formula & symmetry & case & theory & remark & result \\
\hline
chalcopyrite magnesium silicon arsenide & - & - & DFT (r2SCAN) & - & κ$_{lat}$ along the highest-conductivity axis (T = 300 K, r²SCAN) 21.35 W m⁻¹ K⁻¹ \\
(110) monoclinic Ni$_{3}$P$_{3}$O$_{11}$ surface & P2$_{1}$/c, No. 14 & - & DFT (r2SCAN) & - & surface formation energy 0.64 J m⁻² \\
rhombohedral MgCaS$_{2}$ & R-3m, No. 166 & - & Kwant, on bands from HSE06 with spin-orbit coupling & or more, for an indirect gap, without phonons & zero-bias tunnelling resistance-area product R$_{0A}$ 5 log₁₀ of Ω cm² \\
Sc$_{2}$ZnSe$_{4}$ spinel & - & temperature: 300, mass of: Zn, mass: 209.0 & Boltzmann equation in r2SCAN, with Zn's mass set to 209 & - & r2SCAN Boltzmann-transport lattice thermal conductivity κ$_{lat}$ at 300 K, averaged over x, y and z, with the mass of one element artificially changed 4.93 W m⁻¹ K⁻¹; r2SCAN Boltzmann-transport lattice thermal conductivity κ$_{l}$ along the best-conducting direction at 300 K after mass substitution on one element 4.93 W m⁻¹ K⁻¹; minimum over directions of the lattice thermal conductivity κ$_{l}$ at 300 K from r2SCAN Boltzmann transport with mass substitution on one element 4.93 W m⁻¹ K⁻¹; ratio of κ$_{ph}$ along the most conductive direction to that along the least conductive at 300 K with one element assigned a different mass (Boltzmann transport, r²SCAN meta-GGA) 1.00; direction-averaged κ$_{L}$ at 300 K without isotope scattering (r2SCAN phonon BTE, modified atomic mass for one element) 5.02 W m⁻¹ K⁻¹; mean fractional linewidth ⟨Γ/ω⟩ at T = 300 K from the phonon BTE (r2SCAN, one element assigned a different mass) 1.68 % \\